Sc6As2PS3 [C2/m] | DFT-PBEsol | density of states within about 0.4 eV of the Fermi level: 0.383 states/eV per atom | shear modulus (Hill average): 64.05 GPa | Young's modulus (Hill average): 158.4 GPa | highest zone-centre vibration of the computed cell: 341.7 cm⁻¹ | energy of mixing from Sc2AsS and Sc2PS in the R-3m structure: 1.524 meV/atom | Poisson's ratio (Hill average): 0.237
Ni₄InGe₃ (nickel indium germanide) [Im3̄m] | mBEEF | energy of formation: -0.07 eV/atom
MgLa2ZrO6 [C2/m] | HSE06+BSE (remark: doubtful) | binding energy of the lowest direct exciton: 0.625 eV | energy of the lowest bright exciton: 5.284 eV | refractive index at 589 nm with excitons: 2.187
ordered ScTe₀.₅Se₁.₅ [P1] | r2SCANh | calculated band gap: 0.80 eV
Ta₄ZrVN₆ (tantalum zirconium vanadium nitride) [P6̄] | r2SCAN+SOC | volume: 11.3 Å³/atom
Ba₂CuO₂Se [P4/mmm] | DFT-PBEsol | volume: 19.5 Å³/atom
C14 Be₂Mo [P6₃/mmc] | DFT-r2SCAN | phonon-limited resistivity at 300 K: 24.5 μΩ cm
Ba2IrNiO6 [I4/mmm], on the lattice of Sr2IrNiO6 | DFT-r2SCAN | net moment: 0.50 μB/atom